crystal	space group	case	theory	remark	result
Ta3NbC2	Cm, monoclinic	-	MACE-MPA-0 (machine-learned potential)	-	volume 13.9 Å³/atom
MgZnO2	P4/mmm	-1% uniaxial strain along [100]	PBE	-	mean electron mass 0.26 m_e
Zr3Ge3N8	Imm2	+2% uniaxial strain along [001], other dimensions held	PBEsol	-	mean electron mass 0.26 m_e
W3Mo	R-3m, rhombohedral	+1.2% equibiaxial strain in (11-20)	EAM (force field)	-	energy relative to the unstrained cell 7.303 meV/atom; mean in-plane stress, positive in tension 5.998 GPa
Co2AgPd	P2/m, monoclinic	magnetic ordering: ferromagnetic	PBEsol	-	density of states within about 0.4 eV of the Fermi level 1.212 states/eV per atom; spin polarisation near the Fermi level -74.29 %; largest spin moment on one atom 1.811 μB
YSe	Fm-3m, cubic	with the lattice vectors of YTe	r2SCAN	without LO-TO splitting	top optical phonon 127 cm-1
Ga4TeSeS2	P3m1, trigonal	-	PBE+D3(BJ)	-	mean electron mass 0.13 m_e
GaAlNP	P3m1, trigonal	-	PBEsol	without LO-TO splitting	top optical phonon 664 cm-1
Sr2FeCuO6	Fm-3m	-	r2SCAN	-	net moment 0.43 μB/atom
ScAl3O6	P-3m1, trigonal	-	PBE	-	hole mass (harmonic mean over directions) 0.814 m_e
Ba2ZrSnO6	P4/mmm, tetragonal	+1.2% equibiaxial strain in (001)	rigid-ion Morse (force field)	-	energy relative to the unstrained cell 4.487 meV/atom; mean in-plane stress, positive in tension 4.032 GPa
B5N2As3	Imm2, orthorhombic	-	GFN1-xTB (tight binding)	-	computed smallest direct gap 1.439 eV
In2AlGaS6	P-6m2	-	SevenNet-0 (machine-learned potential)	-	volume 21.6 Å³/atom
ScTaBi2Cl2	P2/m	-	PBE+rVV10L	-	density of states within about 0.2 eV of the Fermi level 0.507 states/eV per atom
InSbPAs	Pmm2, orthorhombic	with the lattice vectors of InGaPAs	SCAN	-	density of states within about 0.2 eV of the Fermi level 0.442 states/eV per atom
Hf2TiNb2N5	Immm, orthorhombic	-	MACE-MPA-0 (machine-learned potential)	-	lowest optical phonon at the zone centre (negative if imaginary) -57.35 cm⁻¹
Hf2ZrSiO8	Amm2, orthorhombic	-	SevenNet-0 (machine-learned potential)	-	volume 11.4 Å³/atom
LaTaO4	Cmc21	-	r2SCAN	-	energy of formation -3.56 eV/atom
In5P2AsBi2	Cm	-	r2SCAN	-	volume 30.9 Å³/atom
CrTaS4	P-6m2	-	rev-vdW-DF2	-	energy of formation -0.96 eV/atom
Hf2TaSe6	P-3m1, trigonal	with the lattice vectors of Hf2VSe6	rev-vdW-DF2	-	computed band gap 0.00 eV
In4N3Cl3	Cm, monoclinic	+0.5% equibiaxial strain in (001)	HSE06@PBE	doubtful: the step to a band edge, which was taken from another method's bands, may not hold here	computed band gap 0.36 eV
VBr3	-	sheet, under an in-plane biaxial strain of +1%	PBE+U	-	largest spin moment on one atom 2.135 μB
HfZrO4	P-4m2	-3% biaxial strain in the (100) plane	HSE06	-	computed smallest direct gap 5.888 eV
MoAsBr	R3m, rhombohedral	-	GW (G₀W₀@PBE)	-	computed smallest direct gap 1.170 eV
Zr4S5Se3	-	sheet	LDA	-	mean electron mass 0.41 m_e
AlGaSnO5	P2/m, monoclinic	-	LAK	-	hole mass (harmonic mean over directions) 3.863 m_e
Ge2SnSiO8	Immm	-	PBE0@PBE	-	computed smallest direct gap 4.569 eV
Sc3InGa2N6	P3m1, trigonal	-	HSE06	-	computed smallest direct gap 2.382 eV
Sr2ZrRuO6	P4/mcc, tetragonal	-	MS2	-	density of states within about 0.4 eV of the Fermi level 0.184 states/eV per atom; spin polarisation near the Fermi level -82.07 %; largest spin moment on one atom 1.418 μB
Hg2SeTe	P3m1, trigonal	-	LDA	-	energy of formation -0.17 eV/atom
LiMg6GaO8	P4/mmm, tetragonal	uniaxial strain ∥ [110]: -2%	vdW-DF-cx	-	mean electron mass 0.44 m_e